First-principles data

formula & case & functional & remark & ε$_∞$,⊥ & high-frequency relative permittivity ε$_∞$ along c \\
\hline
wurtzite GaN alloyed with Zn and Hf at 16.7% and 16.7% of the cation sites, respectively & stress-free, one quasi-random Ga32Zn8Hf8N48 cell & r²SCAN+rVV10 & this method missed its lab check & 5.91 & 6.10 \\
wurtzite Al$_{0.67}$Sc$_{0.33}$N with 4.17% Be on the cation sublattice and 4.17% O on the anion sublattice & stress-free, one quasi-random Al30Sc16Be2N46O2 cell & r2SCAN meta-GGA & the same calculation in r2SCAN+rVV10 missed its lab check & 4.88 & 5.12 \\
wurtzite GaN with Gd on 41.7% of the cation sites & stress-free, one quasi-random Ga28Gd20N48 cell & r2SCAN meta-GGA & the same calculation in r2SCAN+rVV10 missed its lab check & 6.38 & 6.37 \\
Lu-doped wurtzite AlN with Lu on 8.33% of cation sites & (0001) film at +1% biaxial strain, one quasi-random Al44Lu4N48 cell & DFT (PBEsol) & the same calculation in r2SCAN+rVV10 missed its lab check & 4.82 & 5.04 \\
wurtzite GaN with Lu on 16.7% of the cation sites & (0001) film at -3% biaxial strain, one quasi-random Ga40Lu8N48 cell & r²SCAN+rVV10 & this method missed its lab check & 5.52 & 5.82 \\
wurtzite GaN with Mg on 8.33% of the cation sites and Hf on 8.33% of the cation sites & (0001) film at -2% biaxial strain, one quasi-random Ga40Mg4Hf4N48 cell & DFT (PBEsol) & the same calculation in r2SCAN+rVV10 missed its lab check & 5.88 & 6.21 \\
wurtzite Al$_{0.67}$Sc$_{0.33}$N with 2.08% Si on the cation sublattice and 2.08% C on the anion sublattice & stress-free, one quasi-random Al31Sc16SiCN47 cell & HSE06 hybrid DFT & the same calculation in r2SCAN+rVV10 missed its lab check & 4.79 & 5.03 \\
wurtzite GaN with Ca on 8.33% of the cation sites and Hf on 8.33% of the cation sites & stress-free, one quasi-random Ga40Ca4Hf4N48 cell & HSE06 hybrid DFT & the same calculation in r2SCAN+rVV10 missed its lab check & 5.27 & 5.43 \\
Sc-doped wurtzite AlN with Sc on 12.5% of cation sites & stress-free, one quasi-random Al42Sc6N48 cell & DFT-LDA & the same calculation in r2SCAN+rVV10 missed its lab check & 4.80 & 5.04 \\
wurtzite GaN with Er on 41.7% of the cation sites & stress-free, one quasi-random Ga28Er20N48 cell & r²SCAN+rVV10 & this method missed its lab check & 6.04 & 6.11 \\
wurtzite AlN with Hf on 6.25% of the cation sites and compensating vacancies on 2.08% of the cation sites & stress-free, one quasi-random Al44Hf3N48 cell & DFT (PBEsol) & the same calculation in r2SCAN+rVV10 missed its lab check & 4.78 & 5.02 \\
La-doped wurtzite Al$_{0.75}$Sc$_{0.25}$N with La on 8.33% of cation sites & (0001) film at +3% biaxial strain, one quasi-random Al32Sc12La4N48 cell & DFT-LDA & the same calculation in r2SCAN+rVV10 missed its lab check & 5.79 & 6.02 \\
In-doped wurtzite GaN with In on 33.3% of cation sites & (0001) film at 0% biaxial strain, one quasi-random Ga32In16N48 cell & r2SCAN meta-GGA & the same calculation in r2SCAN+rVV10 missed its lab check & 6.14 & 6.33 \\
wurtzite GaN with Ca on 25% of the cation sites and Ta on 12.5% of the cation sites & stress-free, one quasi-random Ga30Ca12Ta6N48 cell & r2SCAN meta-GGA & the same calculation in r2SCAN+rVV10 missed its lab check & 5.82 & 5.79 \\
La-doped wurtzite AlN with La on 8.33% of cation sites & (0001) film at -2% biaxial strain, one quasi-random Al44La4N48 cell & DFT-LDA & the same calculation in r2SCAN+rVV10 missed its lab check & 5.00 & 5.22 \\
wurtzite AlN with Ca on 16.7% of the cation sites and Hf on 16.7% of the cation sites & (0001) film at 0% biaxial strain, one quasi-random Al32Ca8Hf8N48 cell & r²SCAN+rVV10 & this method missed its lab check & 4.95 & 5.12 \\
Sc-doped wurtzite GaN with Sc on 8.33% of cation sites & (0001) film at -3% biaxial strain, one quasi-random Ga44Sc4N48 cell & DFT (PBEsol) & the same calculation in r2SCAN+rVV10 missed its lab check & 5.77 & 6.16 \\
wurtzite AlN alloyed with Sr and Hf at 8.33% and 8.33% of the cation sites, respectively & stress-free, one quasi-random Al40Sr4Hf4N48 cell & r²SCAN+rVV10 & this method missed its lab check & 4.70 & 4.91 \\
Ca-doped wurtzite ZnO with Ca on 8.33% of cation sites & (0001) film at -1% biaxial strain, one quasi-random Zn44Ca4O48 cell & r2SCAN meta-GGA & the same calculation in r2SCAN+rVV10 missed its lab check & 4.15 & 4.24 \\
wurtzite AlN alloyed with Zn and Hf at 16.7% and 16.7% of the cation sites, respectively & (0001) film at +1% biaxial strain, one quasi-random Al32Zn8Hf8N48 cell & r²SCAN+rVV10 & this method missed its lab check & 5.07 & 5.29 \\
wurtzite AlN with Ca on 8.33% of the cation sites and Hf on 8.33% of the cation sites & (0001) film at +2% biaxial strain, one quasi-random Al40Ca4Hf4N48 cell & r2SCAN meta-GGA & the same calculation in r2SCAN+rVV10 missed its lab check & 4.62 & 4.83 \\
Er-doped wurtzite GaN with Er on 25% of cation sites & stress-free, one quasi-random Ga36Er12N48 cell & DFT-LDA & the same calculation in r2SCAN+rVV10 missed its lab check & 6.24 & 6.34 \\
wurtzite AlN with Sc on 8.33% of the cation sites & (0001) film at -3% biaxial strain, one quasi-random Al44Sc4N48 cell & DFT-LDA & the same calculation in r2SCAN+rVV10 missed its lab check & 4.65 & 4.91 \\
wurtzite GaN with Zn on 8.33% of the cation sites and Hf on 8.33% of the cation sites & (0001) film at 0% biaxial strain, one quasi-random Ga40Zn4Hf4N48 cell & r2SCAN meta-GGA & the same calculation in r2SCAN+rVV10 missed its lab check & 5.64 & 5.86 \\